Computed values

compound	space group	case	functional	result
ordered Sn0.25Ge0.375Si0.375	No. 8	-1.2% uniaxial strain along [100]	GFN1-xTB (tight binding)	energy relative to the unstrained cell 1.129 meV/atom; uniaxial stress, positive in tension -1.160 GPa
Nb5N6	No. 193	-1.5% biaxial strain in the (10-10) plane	PET-MAD-S 1.6 (machine-learned potential)	energy relative to the unstrained cell 8.062 meV/atom; mean in-plane stress, positive in tension -7.928 GPa
Ti2CN	No. 166	+1.6% uniaxial strain along [0001], other dimensions held	PET-MAD-S 1.6 (machine-learned potential)	energy relative to the unstrained cell 3.469 meV/atom; uniaxial stress, positive in tension 7.023 GPa
powellite (CaMoO4)	-	-0.5% biaxial strain in the (001) plane	DFT (r2SCAN)	energy relative to the unstrained cell 0.371 meV/atom; mean in-plane stress, positive in tension -0.924 GPa
ordered W0.875Mo0.125	No. 115	+1.5% uniaxial strain along [110]	GFN1-xTB (tight binding)	energy relative to the unstrained cell 1.771 meV/atom; uniaxial stress, positive in tension 2.001 GPa
ordered W0.25Mo0.75O3	No. 6	+2% uniaxial strain along [100], other dimensions held	rVV10	energy relative to the unstrained cell 2.531 meV/atom; uniaxial stress, positive in tension 2.925 GPa
ordered CdS0.5Te0.5	No. 156	-1% uniaxial strain along [11-20]	DFT (PBEsol)	energy relative to the unstrained cell 0.286 meV/atom; uniaxial stress, positive in tension -0.377 GPa
ZrPtS4	No. 10	-1% biaxial strain in the (100) plane	PBE+D3(BJ)	energy relative to the unstrained cell 1.979 meV/atom; mean in-plane stress, positive in tension -1.467 GPa
YLuSi2O7	C2	-0.75% biaxial strain in the (001) plane	MACE-MPA-0+D3(BJ) (machine-learned potential)	energy relative to the unstrained cell 0.959 meV/atom; mean in-plane stress, positive in tension -1.605 GPa
CoAgCu	No. 156	+4.5% shear strain between [11-20] and [0001]	EAM (force field)	energy relative to the unstrained cell 2.917 meV/atom; shear stress 1.507 GPa
Li8SiO6	No. 185	+3% shear strain between [11-20] and [1-100]	DFT (PBEsol)	energy relative to the unstrained cell 1.362 meV/atom; shear stress 1.656 GPa
wurtzite InAs	-	-4.5% biaxial strain in the (0001) plane	PET-OMAD-S (machine-learned potential)	energy relative to the unstrained cell 42.25 meV/atom; mean in-plane stress, positive in tension -5.633 GPa
K6Si2O7	No. 14	+4.5% biaxial strain in the (100) plane, other dimensions held	CHGNet 0.3.0+D3(BJ) (machine-learned potential)	energy relative to the unstrained cell 19.16 meV/atom; mean in-plane stress, positive in tension 3.592 GPa
LuSi2TaO8	No. 82	+1.2% biaxial strain in the (001) plane	MACE-MPA-0+D3(BJ) (machine-learned potential)	energy relative to the unstrained cell 3.966 meV/atom; mean in-plane stress, positive in tension 5.346 GPa
L10 FeNi	No. 123	-2% biaxial strain in the (001) plane	PET-OMat-S (machine-learned potential)	energy relative to the unstrained cell 6.698 meV/atom; mean in-plane stress, positive in tension -5.094 GPa
ordered In0.5Ga1.5O3	No. 8	+0.5% biaxial strain in the (001) plane	PET-OMAD-S+D3(BJ) (machine-learned potential)	energy relative to the unstrained cell 0.527 meV/atom; mean in-plane stress, positive in tension 1.416 GPa
CdAs2	I4122	+3% biaxial strain in the (001) plane, other dimensions held	CHGNet 0.3.0 (machine-learned potential)	energy relative to the unstrained cell 7.345 meV/atom; mean in-plane stress, positive in tension 1.428 GPa
rhombohedral LaGaO3	-	+0.75% uniaxial strain along [0001]	r²SCAN+D4	energy relative to the unstrained cell 0.586 meV/atom; uniaxial stress, positive in tension 2.132 GPa
ferrite (Fe)	-	+2% biaxial strain in the (001) plane	MEAM (force field)	energy relative to the unstrained cell 6.512 meV/atom; mean in-plane stress, positive in tension 4.415 GPa
Pt8GeSi7	Pm	-3% uniaxial strain along [001]	SevenNet-l3i5 (machine-learned potential)	energy relative to the unstrained cell 5.358 meV/atom; uniaxial stress, positive in tension -3.805 GPa
ordered Zr0.5Ti0.5O2	No. 4	+3% uniaxial strain along [010]	DFT (LDA)	energy relative to the unstrained cell 8.482 meV/atom; uniaxial stress, positive in tension 8.931 GPa
SbTiNbO6	P-1	-0.5% biaxial strain in the (001) plane	PET-MAD-S 1.6 (machine-learned potential)	energy relative to the unstrained cell 0.435 meV/atom; mean in-plane stress, positive in tension -1.107 GPa
MnFe4Ni11	No. 8	+2.4% biaxial strain in the (010) plane, other dimensions held	MEAM (force field)	energy relative to the unstrained cell 14.76 meV/atom; mean in-plane stress, positive in tension 8.199 GPa
ordered Zr0.5Ti0.5SeTe	-	freestanding sheet, +3% biaxial strain in its plane	PET-MAD-S 1.6 (machine-learned potential)	energy relative to the unstrained cell 15.31 meV/atom; mean in-plane stress, positive in tension 1.844 N/m